Simulation summary

GaBP2 [P-4m2] (on the lattice of AlBP2) was studied in HSEsol, where its theoretical energy band gap equals 1.0 eV. Within GW (G0W0 from PBE), ordered In0.75Ga0.25Sb0.25P0.75 [R3m] is found to have a theoretical energy band gap of 0.6 eV. Within PBE, a nanosheet of PdTaNbSe6 (+4.8% biaxial strain in its plane) is found to have a theoretical energy band gap of 0.0 eV. ReW2O9 [P-3m1] (-2% uniaxial strain along [11-20]) was studied in LDA, where its theoretical energy band gap equals 0.0 eV. Within HSE06, ordered PbHf0.5Ti0.5O3 [I4/m] (-2.25% biaxial strain in the (001) plane) (remark: doubtful: the step to a band edge, which was taken from another method's bands, may not hold here) is found to have a theoretical energy band gap of 3.4 eV. Li4ZnCd3As4 [P-43m] was studied in HSE06, where its theoretical energy band gap equals 0.8 eV. Within TPSS, Sr2HfSnO6 [C2/m] (-1% biaxial strain in the (001) plane) is found to have a theoretical energy band gap of 4.1 eV. ordered CdS0.2Se0.8 [Immm] was studied in r2SCAN (remark: doubtful: the gap is so narrow that the bands may be crossed or inverted), where its theoretical energy band gap equals 0.0 eV. Within GW (G0W0 from PBE), RbBr (rubidium bromide) [F-43m] is found to have a theoretical energy band gap of 6.9 eV. When RbBr (rock salt, Fm-3m) is measured, the band gap is 7.2 eV (mostly low-temperature values). KBiSn2O6 [Fm-3m] was studied in HSEsol, where its theoretical energy band gap equals 2.4 eV. ordered Ga0.8Al0.2P [Cm] (+2% biaxial strain in the (001) plane, other dimensions held) was studied in HSE06@PBE, where its theoretical energy band gap equals 2.2 eV. CaB6 (calcium hexaboride) [Pm-3m] (+2.4% biaxial strain in the (110) plane) was studied in HSE06 (remark: doubtful: the step to a band edge, which was taken from another method's bands, may not hold here), where its theoretical energy band gap equals 0.5 eV. Measurements on unstrained CaB6 (Pm-3m) find a band gap of 1.0 eV.